LDA run on magnesium germanium nitride (P3m1, trigonal), V_{N} (q = 0) center (next to 1 Ge and 3 Mg), under -2.25% of biaxial strain in the (0001) plane (on the ordered crystal's own axes), 36-atom cell (remark: doubtful) finished: cell spin magnetic moment = 0.107 Bohr magnetons, highest spin moment of any atom = 0.014 Bohr magnetons
PET-OMat-S (machine-learned potential) run on Si4TaTi (F222, orthorhombic), V_{Ta} (q = 0) center, 36-atom cell, from the pure elements finished: defect formation energy = 3.49 eV
PBE run on PbSc2, (10-10)-oriented slab, about 9 Å thick, with Hf for the outermost Sc finished: mean nearest-neighbor separation = 2.942 Å, thickness t measured between outermost atomic centres = 7.781 Å, substituent–host nearest-neighbor distance in the film = 2.906 Å
PBEsol run on AsCl3F3KRb2 (Fmm2, orthorhombic) finished: ΔH_f = -2.01 eV atom⁻¹